## (1 0 0)-oriented Tl4CsI5 surface [Immm], 9.9 Å film
DFT-LDA results
electron affinity: 2.58 eV

## hafnium lead carbide (Hf2PbC) [P63/mmc], (11-20) slab, 6.7 Å film
r²SCAN+rVV10+SOC results
work function: 3.68 eV

## (1 1 0)-oriented AuKRbAs surface [Ama2], 7.3 Å film
r2SCAN meta-GGA results
remark: doubtful: it includes the strain energy of another functional's geometry
surface energy: 0.50 J/m²

## (0 1 0)-oriented MgBaS2 surface [Pmmn], 12.5 Å film
WC results
ionization potential: 4.59 eV

## PtSn4S8Se2 [Cm], two-dimensional structure, 2 layers
HSE06+D3(BJ) results
remark: doubtful: the reference from which the result counts may be unsound
electron affinity: 4.72 eV

## NiPdCoMn [P42/mmc], neutral Mn-on-Co antisite defect, 32-atom cell
GGA-PBEsol results
density of states within about 0.4 eV of the Fermi level: 1.244 states/eV per atom
spin polarisation near the Fermi level: 3.37 %
net spin moment of the cell: 45.29 μB
largest spin moment on one atom: 3.385 μB

## ZrFe2O5 [Cmcm], neutral O vacancy (next to 2 Fe and 2 Zr), 48-atom cell
GGA-PBEsol results
remark: doubtful: the moment doesn't fit the electron count, so bands are partly filled on this k-mesh
net spin moment of the cell: 0.913 μB
largest spin moment on one atom: 3.676 μB

## Pb7SnSe3Te5 [P1], Sb substituting for Pb (site 2 of 7), 1 in 14
r2SCAN meta-GGA results
substitution energy: 1.70 eV

## Cu3Pd7 [C2/m], neutral O at an interstitial site, 30-atom cell
GGA-PBEsol results
density of states within about 0.4 eV of the Fermi level: 1.032 states/eV per atom

## NiCo3As3S5 [R3], neutral S vacancy (site 2 of 3), 24-atom cell
WC results
density of states within about 0.4 eV of the Fermi level: 0.445 states/eV per atom

## (1 1 0)-oriented TiZrMg2 surface [P4mm], 6.3 Å film
DFT-LDA results
work function: 3.64 eV

## In4S2Se3Te [Pm], sheet, 2 layers
DFT-LDA results
remark: doubtful
work function: 5.81 eV

## (0 0 1)-oriented Au2Nb surface [Cmcm], 7.2 Å film
r2SCAN meta-GGA results
calculated band gap: 0.00 eV

## YRh2Zn4 [P42/mnm], (100) surface, 7.4 Å film
GGA-PBEsol results
remark: doubtful
density of states within about 0.2 eV of the Fermi level: 0.405 states/eV per atom

## (10-10)-oriented MnTaGe surface [P-62m], 16.7 Å film
r2SCAN meta-GGA results
density of states within about 0.2 eV of the Fermi level: 0.468 states/eV per atom
spin polarisation near the Fermi level: 2.59 %
largest spin moment on one atom: 3.910 μB

## D03-ordered triiron aluminide, Sb atom occupying a Fe lattice site (next to 8 Fe), 1 in 24
r2SCAN meta-GGA results
remark: doubtful
substitution energy: 1.85 eV

## Ti2VC3 [I4/mmm]
GGA-PBEsol results
density of states within about 0.2 eV of the Fermi level: 0.350 states/eV per atom

## Mg3ZnO4 [Imm2], (100) surface, 5.2 Å film
PBEsol+D3(BJ)+U results
remark: doubtful: it includes the strain energy of another functional's geometry
surface energy: 1.62 J/m²

## (10-10)-oriented Al3PdZr2 surface [P63/mmc], 9.2 Å film
r2SCAN meta-GGA results
calculated band gap: 0.00 eV

## ScHfN2 [R-3m], (11-20) surface, 9.5 Å film
r²SCAN+SOC results
work function: 2.85 eV

## Ni6RhCoRu8 [Cm]
PET-OMat-S (machine-learned potential) results
shear modulus (Hill average): 107.6 GPa
Young's modulus (Hill average): 281.0 GPa
highest zone-centre vibration of the computed cell: 272.1 cm⁻¹
energy of mixing from Ru4RhNi3 and Ru4CoNi3 in the Imm2 structure: 0.384 meV/atom
Poisson's ratio (Hill average): 0.306
longitudinal speed of sound in a polycrystal: 5.951 km/s

## CoNi2Ga3 [P4/mmm], (101) surface, 10.7 Å film
HSE06 hybrid DFT results
remark: doubtful: it includes the strain energy of another functional's geometry
surface energy: 1.84 J/m²

## (11-20)-oriented CuNi2Co surface [R-3m], 3.7 Å film
r²SCAN+rVV10 results
surface energy: 2.63 J/m²

## (10-10)-oriented Al3Ru6NbTi2 surface [P-3m1], 7.4 Å film
r²SCAN+SOC results
density of states within about 0.2 eV of the Fermi level: 0.676 states/eV per atom